DFT results

## WMoSe4, Sb substituting for Se (next to 2 Mo and 1 W) in a sheet, 1 in 24
DFT-PBEsol results
work function Φ: 5.2 eV

## tantalum monocarbide (TaC) (F-43m, #216), (110) face, 13.6 Å film
DFT (LDA) results
work function Φ: 4.4 eV
experimental value: TaC (Fm-3m): work function 3.8 eV

## Ti (Fm-3m), (111) surface, 9.5 Å film
DFT-PBE results
work function Φ: 4.5 eV
experimental value: Ti (hcp, P63/mmc): work function 4.33 eV

## Hf3C2N (I4/mmm), (001) surface, 20.6 Å film
DFT-r2SCAN results
work function Φ: 3.2 eV

## nickel trialuminide (NiAl3) (R-3m, #166), (11-20) face, 4.3 Å film
DFT-PBE results
work function Φ: 4.4 eV

## beta-moly disilicide, (0001) face, 11.0 Å film
DFT-PBEsol results
work function Φ: 4.3 eV
experimental value: MoSi2 (I4/mmm): work function 4.73 eV

## HfB2, (11-20) film, about 8 Å thick, with Sc for the outermost Hf
rev-vdW-DF2 results
work function Φ: 4.0 eV

## TaMoS4 (Pmmn, #59), ultrathin sheet, 2 layers
r²SCAN+rVV10 results
work function Φ: 6.1 eV

## SnCu, (10-10) film, about 11 Å thick, with Bi for the outermost Sn
DFT-PBE results
work function Φ: 4.1 eV

## TiZrNTe2 (R3m, #160), ultrathin sheet, 3 layers
DFT (LDA) results
remark: doubtful
work function Φ: 4.7 eV

## AsP, neutral P vacancy (site 2 of 3) in a sheet, 36-atom cell
DFT (LDA) results
work function Φ: 4.6 eV

## Ni3Al4 (C2/m, #12), (001) face, 4.5 Å film
DFT-PBEsol results
work function Φ: 4.5 eV